First-principles data

When cadmium diarsenide (P21/c) is calculated with r2SCAN+rVV10, the second-order elastic constant C44 is 11.9 GPa, the second-order elastic constant C55 is 23.9 GPa, the second-order elastic constant C66 is 28.5 GPa, the second-order elastic constant C15 is -1.4 GPa, the second-order elastic constant C25 is 4.4 GPa and the second-order elastic constant C35 is 0.9 GPa.